First-principles data

F on O's site in amorphous InGaZnO4 (cooled at 3 K/ps), charge +1, as a fluoride ion, with F bonded to Zn at 1.95 Å, Zn at 2.21 Å, In at 2.24 Å by r2SCAN meta-GGA (remark: a learned potential made the glass) → highest harmonic wavenumber of the defect's atoms, with the host held 377 cm-1, Bader charge of that F -0.78 e